{"formula": "VTaC2(10-10) slab", "sg": "R-3m, no. 166", "case": "t_film = 4.4 Å", "xc": "r2SCAN meta-GGA", "E_surf [J m⁻²]": 3.69}
{"formula": "CdSiBi2(110) slab", "sg": "I-42d, no. 122", "case": "t_film = 4.6 Å", "xc": "PET-OMat-S+D3(BJ) (machine-learned potential)", "E_surf [J m⁻²]": 0.42}
{"formula": "Al2NP(11-20) slab", "sg": "P3m1, no. 156", "case": "t_film = 7.0 Å", "xc": "PET-OMat-S (machine-learned potential)", "E_surf [J m⁻²]": 0.38}
{"formula": "B3 BeTe(110) slab", "case": "t_film = 6.0 Å", "xc": "SevenNet-l3i5 (machine-learned potential)", "E_surf [J m⁻²]": 0.34}
{"formula": "WC-type NbN(11-20) slab", "sg": "P-6m2, no. 187", "case": "t_film = 8.9 Å", "xc": "DFT-LDA", "remark": "doubtful: it includes the strain energy of another functional's geometry", "E_surf [J m⁻²]": 3.33}
{"formula": "face-centered cubic Ir(001) slab", "case": "t_film = 7.7 Å", "xc": "GGA-PBE", "E_surf [J m⁻²]": 2.88}
{"formula": "B2 CoFe", "sg": "Pm-3m", "case": "(110) surface, 4.0 Å film", "xc": "GGA-PBE", "remark": "doubtful: it includes the strain energy of another functional's geometry", "E_surf [J m⁻²]": 2.61}
{"formula": "LaOBiTe2(110) slab", "sg": "P4/nmm, no. 129", "case": "t_film = 6.4 Å", "xc": "r2SCAN+D4", "remark": "doubtful: it includes the strain energy of another functional's geometry", "E_surf [J m⁻²]": 0.65}
{"formula": "hcp Ni", "sg": "P63/mmc", "case": "(0001) surface, 4.0 Å film", "xc": "PET-OMat-S (machine-learned potential)", "E_surf [J m⁻²]": 1.93, "lab value": "Ni (Fm-3m): mean surface energy 1.94 J/m² (at melting point, in vacuum, zero creep)"}
{"formula": "Ta2O5(010) slab", "sg": "Pmmn, no. 59", "case": "t_film = 19.5 Å", "xc": "GGA-PBEsol", "E_surf [J m⁻²]": 0.75}
{"formula": "HfNb2CN2(010) slab", "sg": "Imm2, no. 44", "case": "t_film = 4.4 Å", "xc": "GGA-PBEsol", "E_surf [J m⁻²]": 1.77}
{"formula": "Au3CuSn4(100) slab", "sg": "C2/m, no. 12", "case": "t_film = 10.8 Å", "xc": "DFT-LDA", "remark": "doubtful: it includes the strain energy of another functional's geometry", "E_surf [J m⁻²]": 1.32}
{"formula": "ferroelectric LiNbO3(11-20) slab", "sg": "R3c, no. 161", "case": "t_film = 10.3 Å", "xc": "GGA-PBE", "remark": "doubtful: it includes the strain energy of another functional's geometry", "E_surf [J m⁻²]": 0.93}
{"formula": "zinc-blende GaBi(110) slab", "sg": "F-43m, no. 216", "case": "t_film = 6.8 Å", "xc": "GGA-PBE", "E_surf [J m⁻²]": 0.33}
{"formula": "GaAl2As3(11-20) slab", "sg": "P3m1, no. 156", "case": "t_film = 8.0 Å", "xc": "PET-MAD-S 1.6 (machine-learned potential)", "E_surf [J m⁻²]": 0.79}
{"formula": "TiMoSi2(010) slab", "sg": "P21/m, no. 11", "case": "t_film = 9.9 Å", "xc": "optB88-vdW", "E_surf [J m⁻²]": 2.09}